DFT results

AFQMC on cohesion (against r2SCAN) run on NaCuF4 (space group C2/m) finished: change in cohesive energy on going from DFT to auxiliary-field QMC = -0.24 eV per atom
r2SCAN+rVV10 run on TlAl(SO4)2 (space group R-3m, #166) finished: ρ = 4.38 g cm⁻³, energy relative to competing phases = 55 meV per atom, cohesive energy = 4.77 eV per atom
PBE run on Nd2LuO4Br (space group P4/nbm, #125) finished: ρ = 6.70 g cm⁻³, energy relative to competing phases = 166 meV per atom
r2SCAN+rVV10 run on Mo3Si4O8S6 (space group P-62m, #189) finished: magnetic moment = 0.0 μB per atom